When Cu$_{2}$SiTe$_{3}$ (Cmc2$_{1}$, no. 36) is calculated with SevenNet-0 (machine-learned potential), the compression modulus is 49 GPa.
We ran PET-OMat-S (machine-learned potential) on ordered TaW$_{0.5}$Mo$_{0.5}$As$_{2}$ (Amm2, no. 38) and found that its compression modulus is 178 GPa.
When In$_{2}$Ir$_{2}$Sr (I4/mmm, no. 139) is calculated with HSE06 hybrid DFT, the compression modulus is 108 GPa.
When YCaKF$_{6}$ (P$\bar{6}$, no. 174) is calculated with DFT (PBEsol), the compression modulus is 78 GPa.
When ZnBeTe$_{2}$ (P3m1, no. 156) is calculated with DFT (PBEsol), the compression modulus is 55 GPa.
When Nb$_{4}$Ti (R$\bar{3}$m, no. 166) is calculated with PET-OMat-S (machine-learned potential), the compression modulus is 152 GPa.
We ran HSE06 hybrid DFT on CuPt$_{2}$Zr (I4/mmm, no. 139) and found that its compression modulus is 205 GPa.
When Na4BaP2 (R-3m) is calculated with DFT (PBEsol), the compression modulus is 31 GPa.
When Hf3NbC2N2 (Cmmm) is calculated with PET-OMat-S (machine-learned potential), the compression modulus is 254 GPa.
When Sr6ZrO8 (Fm-3m) is calculated with DFT (PBEsol), the compression modulus is 93 GPa.
We ran rVV10 on La$_{3}$H$_{2}$FCl$_{6}$ (Cm, no. 8) and found that its compression modulus is 31 GPa.
When Rh$_{2}$TaHf$_{3}$ (P4/mmm, no. 123) is calculated with DFT (PBEsol), the compression modulus is 179 GPa.
When In$_{3}$AuP$_{2}$Te$_{2}$ (P$\bar{4}$m2, no. 115) is calculated with DFT-LDA, the compression modulus is 62 GPa.
We ran DFT (PBEsol) on Zr$_{3}$Lu (Pmm2, no. 25) and found that its compression modulus is 85 GPa.
We ran PET-MAD-S 1.6 (machine-learned potential) on Ag$_{3}$Zr$_{6}$TiHf$_{2}$ (Cmmm, no. 65) and found that its compression modulus is 91 GPa.
When Bi$_{3}$Pt$_{4}$Sc$_{4}$Sb (P$\bar{4}$3m, no. 215) is calculated with PET-OMAD-S (machine-learned potential), the compression modulus is 107 GPa.
When MoSi$_{5}$C$_{6}$ (P3m1, no. 156) is calculated with DFT (PBEsol), the compression modulus is 224 GPa.
When InBa$_{2}$AsO$_{6}$ (Fm$\bar{3}$m, no. 225) is calculated with DFT (PBEsol), the compression modulus is 148 GPa.
When PtLaP (P$\bar{6}$m2, no. 187) is calculated with HSE06 hybrid DFT, the compression modulus is 124 GPa.
When InBPAs (Pmm2, no. 25) is calculated with PET-OMat-S (machine-learned potential), the compression modulus is 81 GPa.
We ran PET-OMAD-S (machine-learned potential) on CuMgAs (P6$_{3}$/mmc, no. 194) and found that its compression modulus is 77 GPa.
We ran r2SCAN meta-GGA on Y$_{2}$SSe$_{2}$ (Immm, no. 71) and found that its compression modulus is 49 GPa.
We ran SevenNet-l3i5 (machine-learned potential) on ordered GdCuGe$_{0.5}$Sn$_{0.5}$ (P$\bar{6}$m2, no. 187) and found that its compression modulus is 75 GPa.
We ran MACE-MPA-0 (machine-learned potential) on AlNbTi (P6$_{3}$/mmc, no. 194) and found that its compression modulus is 164 GPa.
We ran DFT (PBEsol) on AgK$_{2}$CsO$_{2}$ (I4/mmm, no. 139) and found that its compression modulus is 32 GPa.
We ran HSE06 hybrid DFT on Pt$_{6}$TiZn (P4/mmm, no. 123) and found that its compression modulus is 247 GPa.
When TaGeAs (P3$_{2}$12, no. 153) is calculated with rev-vdW-DF2, the compression modulus is 140 GPa.
We ran optB88-vdW on IrNbSi (F$\bar{4}$3m, no. 216) and found that its compression modulus is 202 GPa.
We ran PET-MAD-S 1.6 (machine-learned potential) on PtZnSb (F$\bar{4}$3m, no. 216) and found that its compression modulus is 100 GPa.
When InCo$_{2}$Zn (P4/mmm, no. 123) is calculated with SevenNet-0 (machine-learned potential) (remark: doubtful: it relaxed to a cell whose proportions differ from the given one's by over 8%), the compression modulus is 143 GPa.
We ran PET-OMat-S (machine-learned potential) on Ag2HgSiSe3Te (Cm) and found that its compression modulus is 42 GPa.
We ran GFN1-xTB (tight binding) on CTiV (P$\bar{3}$m1, no. 164) (superlattice with a 2 + 2 repeat) and found that its compression modulus is 162 GPa.